| formula | symmetry | case | functional | remark | result |
|---|---|---|---|---|---|
| silicon dangling bond back-bonded to three oxygen atoms near the interface of SiO2 with Si(110) | - | 4.3 Å into the amorphous SiO2 from interface 2, total charge 0, reaction: Si• + H2 → Si-H + H | HISS | one path at one site in one model; the products have a lower arrangement; the same calculation in HSE06 missed its lab check | E_FS relative to neutral DB + H2(g) 0.43 eV |
| surface reaction MoO2NBr(ads) + H(ads) → MoO2N(ads) + HBr(ads) on Mo/N-terminated β-Mo2N(001) | - | - | RPBE//rev-vdW-DF2 | this method puts whole depositions too far uphill | energy change of the surface reaction, each species adsorbed on its own 1.71 eV |
| Σ37 (610)[001] symmetric tilt grain boundary in fcc Cu | - | - | r²SCAN | - | maximum interstitial hole radius (hole center to nearest nucleus) 2.04 Å |
| isolated K⁰–Mn⁰ atom pair | - | spin treatment: unrestricted, state: lowest found | scalar-relativistic r2SCAN | - | number of excess majority-spin electrons at a distance of 1.1 Å 2; number of excess majority-spin electrons at a distance of 1.5 Å 2; number of excess majority-spin electrons at a distance of 1.6 Å 4; number of excess majority-spin electrons at a distance of 1.8 Å 4; number of excess majority-spin electrons at a distance of 3.25 Å 6 |
| MnP-type NiSi | Pnma | P migration by the vacancy mechanism, path: the lowest for long-range travel, on Si's site, paired with a vacancy of Si | PBEsol | not checked against measurements | diffusion barrier 1.60 eV |
| amorphous indium-zinc oxide (2:1 In:Zn) | - | In atom (bonded to 5 O; 3.84 Å from the defect) at an O vacancy (charge +2; the missing O was bonded to 3 In; nearest metals In at 2.2 Å, In at 2.2 Å, In at 2.8 Å, In at 3.3 Å and In at 3.6 Å) | LAK on r2SCAN geometries | such values missed their lab check, which had only other elements; a learned potential made the glass; includes a lasting rearrangement of the glass | ¹¹⁵In quadrupolar coupling constant C_Q 301 MHz |
| interfacial W in the Ru(0001)/N-TiN(111) coincidence interface (N-terminated TiN) | - | solute coverage 1 atom per 1.01 nm², 16:13 coincidence cell, 13.9° rotation, TiN strained 0.3% and 0.3% | PBEsol | not checked against measurements; an idealized interface, with no sites tried inside the TiN | E_seg at the most favorable segregation site, relative to a substitutional site in bulk Ru (negative if bound) -1.06 eV |
| reaction Al(CH3CH(CH2)CH3)3Br* → Al(CH3CH(CH2)CH3)2Br* + CH3CH(CH2)CH3* on Al-terminated γ-TiAl(110) | - | - | harmonic transition-state theory on rev-vdW-DF2 | this method missed its lab check on barriers; no saddle was found on the path | log₁₀ of the forward rate constant k_f (s⁻¹) at 200 °C 8.7; log₁₀ of the forward rate constant k_f (s⁻¹) at 300 °C 9.7; log₁₀ of the forward rate constant k_f (s⁻¹) at 400 °C 10.3; log10 of the reverse rate constant in s⁻¹ at 300 °C, per site at unit coverages 6.9 |
| gaseous Al(NH2)3 | - | name: triamidoaluminium | ωB97M-V without VV10//ωB97X-D3(BJ) | not checked against measurements | mean static electronic polarisability 7.77 Å^3 |
| dissociation of TaNBr3* into TaNBr2* and Br* on N-terminated ε-TaN(10-11) | - | - | rev-vdW-DF2 | this method puts whole depositions too far uphill | energy change of the surface reaction, each species adsorbed on its own -0.64 eV |
| gas-phase reaction SiCl4(NHMe2) → SiCl4 + HNMe2 | - | - | CCSD(T)//PBE0-D3(BJ) | not checked against measurements | BDE_298 19.5 kJ mol⁻¹ |
| dissociative electron ionisation of an isolated CH2SiH3 molecule giving neutral SiH3CH, H⁺ and 2 outgoing electrons | - | parent molecule: silylmethyl radical | B2GP-PLYP-D3(BJ)//ωB97X-D3(BJ) | not checked against measurements | reaction threshold energy from thermochemistry at 0 K 17.94 eV |
| BuSH adsorbed on fluorinated monoclinic HfO2(-111), with 18.3 F per nm² | - | molecular adsorption, coverage 0.76 nm⁻² | r2SCAN+rVV10 | the surface is metastable, as it has a lower form; a bond of the surface opens | q_ads (Bader, net) 0.17 e; vacuum energy level shift on adsorption -0.62 eV |
| amorphous indium-zinc oxide (1:5 In:Zn) | - | Zn atom (with a share of the trapped electrons; neighbours O at 1.94, 1.94 and 2.03 Å; nearest metal In at 2.68 Å; 1.68 Å from the defect) at an O vacancy (charge 0; the missing O was bonded to 1 In and 4 Zn; nearest metals Zn at 1.7 Å, Zn at 1.7 Å, In at 2.3 Å, Zn at 2.3 Å and Zn at 2.4 Å) | r2SCAN ΔSCF | not checked against measurements; a learned potential made the glass; it may ionize in a larger cell | Zn 2p core-level binding energy shift relative to the Zn average in the defect-free film -0.05 eV |
| amorphous In-Ga-Zn oxide (In:Ga:Zn = 2:2:1) | - | O atom (bonded to 2 In and 1 Ga; 3.17 Å from the defect) at interstitial H (charge +1; as a hydroxyl; nearest metals Ga at 2.4 Å, Ga at 2.4 Å, In at 2.9 Å, In at 3.1 Å and Ga at 3.1 Å) | r²SCAN | such values missed their lab check; a learned potential made the glass | ¹⁷O quadrupole coupling C_Q (eQV_zz/h) -3.91 MHz; quadrupolar asymmetry parameter η_Q 0.84 |
| SiH3 adsorbed on Ru(0001), with a full layer of H in fcc hollows | - | coverage 0.99 per nm², intact | rev-vdW-DF2 | a bond of the surface opens | shortest adsorbate–surface Si–Ru distance 2.45 Å |
| OH-terminated amorphous Al2O3 (7.2 OH nm⁻²) | - | reaction O-H* + MoO2Cl2 → O-MoO2Cl* + HCl at a full inhibitor layer of butyl(dimethylamino)dimethylsilane (bound by SiMe2(nBu)(NMe2) + H* → SiC6H15* + C2H7N; 2.7 per nm²), less one molecule per cell,, surface cell area 1.11 nm², p = 10 Pa | transition-state theory on optB88-vdW//r2SCAN+rVV10 | not checked against measurements; one patch of a glass that a learned potential made; the reference layer relaxed to a lower form; the slab has a lower form; with estimated vibrations | log₁₀ of the net reaction rate per surface site (s⁻¹) at 250 °C, side reactions ignored 0.2; log₁₀ of the net reaction rate per surface site (s⁻¹) at 400 °C, side reactions ignored -0.1; log₁₀ of the net reaction rate per surface site (s⁻¹) at 550 °C, side reactions ignored -0.2 |
| F2 adsorbed on H-terminated Si(100)-(2×1) with one H per dimer atom | - | coverage 0.85 per nm², reacted: split into 2 × F (on Si), 1 F-F bond opened | RPBE-D3//r2SCAN+rVV10 | not checked against measurements | reactive chemisorption energy, gas-phase reference (negative = exothermic) -7.55 eV |
| an isolated pair of neutral Mg and Ti atoms | - | lowest electronic state found, classical scattering by the repulsive part of the potential, by centre-of-mass energy | scalar-relativistic ωB97M-V | not checked against measurements | diffusion cross-section Q⁽¹⁾ at E = 100 eV 3.10 Å²; diffusion cross-section Q⁽¹⁾ at E = 300 eV 1.63 Å²; diffusion cross-section Q⁽¹⁾ at E = 1000 eV 0.725 Å²; diffusion cross-section Q⁽¹⁾ at E = 3000 eV 0.321 Å² |
| individual molybdenum atom on otherwise adsorbate-free W2N(001) with a tetragonal β-Mo2N-type lattice | - | - | r2SCAN+rVV10 | this method missed its lab check on metal adatoms; the adatom is metastable, as it's lower once it enters or rearranges the surface; the slab's magnetism may be an artefact; the surface is metastable, as it has a lower form | adatom binding energy relative to the free atom (negative = bound) -4.172 eV |
| free-standing (101) slab of polar orthorhombic (Pca21) ZrO2 with 6 cation layers | - | polar along c, 1×2 lateral cell, O²⁻ excess on the positive face and equal deficit on the negative face, each 1 per 74 Å² | r2SCAN+rVV10 | not checked against measurements; the k-mesh can miss a band edge | ionisation energy E_I on the P+ side 6.45 eV; ionisation energy at the polarisation's negative face 6.16 eV; electron affinity (positive polarization face) 2.71 eV; electron affinity of the negative polar surface 2.42 eV; theoretical band gap (counting any surface states) 3.74 eV |
| amorphous HfO2 between TiN(001) electrodes with 5.2 more O per nm² | - | Hf atom (bonded to 6 O at 1.95 to 2.20 Å; bonded to the added O; 3.9 Å into the amorphous HfO2 from the electrode's outer plane) at interstitial O (4.3 Å into the amorphous HfO2 from the electrode's outer plane) in a stack | PBEsol ΔSCF on r2SCAN geometries | atoms' shifts narrowly missed their lab check; one small model of the interface; the stack has a lower, rebuilt form; includes a wider rearrangement of the stack; atoms move off their sites; the frozen core made Hf's shifts 21% too large in test molecules | ΔE_B(Hf 4f) relative to the same atom in the defect-free system -0.20 eV; Hf 4f chemical shift due to initial-state effects, relative to the same atom in the defect-free system -0.22 eV; Hf 4f chemical shift due to final-state effects, relative to the same atom in the defect-free system 0.02 eV |
| silicon-rich hydrogenated amorphous silicon nitride (SiN:H) with 13% H (modelled as Si52N56H16) | - | reaction Si-Si + HF → Si-F + H-Si of one molecule with one Si-Si bond, lowest found in a search over such bonds | rev-vdW-DF2 on r2SCAN+rVV10 geometries | barely checked against measurements; the glass is a bond-switching model; probably about 0.2 eV too low, to judge by coupled cluster on molecules | reaction barrier measured from the free molecule and the empty glass 0.34 eV |
| amorphous In-Ga oxide (In:Ga = 2:1) | - | O atom (bonded to 3 In and 1 Ga; 3.59 Å from the defect) at interstitial H (charge +1; as a hydroxyl; nearest metals Ga at 2.5 Å, Ga at 2.6 Å, In at 2.7 Å, In at 2.8 Å and In at 2.9 Å) | r²SCAN | not checked against measurements; a learned potential made the glass; without the cell's charged background, about 0.2 eV higher per unit of positive charge; with the core hole its sign may differ | O 1s BE shift (initial state only) vs. mean O BE of the defect-free film -0.05 eV; initial-state O 1s core-level shift (CLS) from the same atom's binding energy in the pristine structure 0.07 eV |
| bare molybdenum(110) | - | reaction Mo(NMe2)4 → C8H23MoN4* + H* (by C-H scission; Mo(NMe2)4 = tetrakis(dimethylamido)molybdenum) at a full inhibitor layer of bis(dimethylamino)dimethylsilane (bound by SiMe2(NMe2)2 → SiC6H17N2* + ½ H2; 2.0 per nm²), supercell area of 1.54 nm² | r2SCAN+rVV10 | not checked against measurements; the inhibitors move aside, over an unknown barrier | TS energy relative to separated reactants 1.08 eV; energy barrier with respect to the adsorbed state 1.63 eV; shift of the transition-state energy by the inhibitor, inhibited less uninhibited surface, each at its best site 5.02 eV |
| regular In–O bond near the interface between amorphous InGaZnO4 and amorphous Al2O3 on top of it | - | 2.0 Å into the amorphous InGaZnO4 from interface 1, total charge 0, reaction: In-O + NH3 → In-NH2 + H-O | r²SCAN | one path at one site in one model; the bonds that change differ from those named; an end point may not be fully relaxed; more than one step, with one saddle converged; the path dips below its end; only H's modes are counted; not checked against measurements | ZPE correction to the forward barrier (H) -0.160 eV; ZPE correction to the forward barrier (D) -0.113 eV; zero-point energy correction to the reverse barrier for hydrogen -0.139 eV; ZPE(transition state) − ZPE(final state) for deuterium -0.098 eV; ΔZPE of reaction for H -0.021 eV; reaction ZPE change, products minus reactants, with D -0.015 eV |
| a regular O atom near the interface of amorphous HfO2 on amorphous InGa3Zn2O8 | - | 0.7 Å into the amorphous InGa3Zn2O8 from interface 2, total charge +1, reaction: O-H → H on another O, sought towards the channel's middle | HSE06 | one path at one site in one model; an end point may not be fully relaxed; may include a change elsewhere in the stack; not checked against measurements | forward reaction barrier 0.12 eV |
| ZB GaAs | - | P substitutional on Ga, μ_tot(q = +2) = 0 μB, μ_tot(q = +1) = 1 μB | r2SCAN + one-dimensional multiphonon theory with HSE06 coupling | other routes probably dominate; depends on where the coupling is taken; such values missed their lab check badly, and real capture can be far faster | hole capture cross section by direct multiphonon emission at 300 K for the defect in charge state +1 4.7e-18 cm² |
| O vacancy with added N near the interface of orthorhombic Hf0.5Zr0.5O2(100) on amorphous SiO2 | - | 0.3 Å from interface 1, on the orthorhombic Hf0.5Zr0.5O2 side | HSE06 | one site in one model | M_tot (spin) for charge state -1 0.00 μB; shortest bond distance from the N atom, to a neighbouring Si, charge state -1 1.629 Å; partial charge of the nitrogen atom from intrinsic atomic orbitals, charge state -1 -1.01 e |
| gaseous S(OH)(OEt)⁺ | - | doublet, cation of: ethoxo(hydroxo)sulfur | ωB97X-D3(BJ) | - | minimum S–O distance between central atom and ligand 1.517 Å; center-to-ligand d_max(S–O) 1.578 Å; angle between two S–O bonds 103 ° |
| pristine surface of amorphous InGaZnO4 | - | O atom (bonded to H and C, and to Zn of the surface; donating an H bond to O) of intact adsorbed EtOH, at a coverage of 0.86/nm² | r2SCAN ΔSCF on r2SCAN+rVV10 geometries | its lab check passed, but had no case like this; one small patch, and a learned potential made the glass | BE(O 1s) relative to E_vac of the surface prior to adsorption (single-line experimental calibration) 538.91 eV; E_B(O 1s) − E_B(substrate O 1s) 2.87 eV; initial-state part of BE(O 1s) − BE(substrate O 1s) 1.55 eV; O 1s final-state shift vs. the substrate line 1.32 eV |
| W at the coincidence interface of Mo(110) with β-Si3N4(0001) | - | substituting on the most open Mo site, one solute atom per 1.05 nm², matched at 15:2 surface cells, rotated by 19.5°, Si3N4 strained by 3.6% and 1.5% | r²SCAN | not checked against measurements; an idealized interface, with no sites tried inside the Si3N4 | E_seg vs. substitutional solute in bulk Mo (E_seg < 0: segregation favored) 0.31 eV |